DFT results

According to HISS, barium aluminum tantalate [P4/mmm, No. 123] has a computed E_g (direct) of 3.508 eV. According to PBEsol, Cu2CdSiSSe3 [Cm] has a compression modulus of 73 GPa. At the HSE06+D3(BJ) level, Hf2TiS4Se2 [P3m1, No. 156] shows a m_e* of 0.67 m0. According to HSE06, FeAuNi [I4mm, No. 107] has an atomic volume of 14.2 Å^3/atom.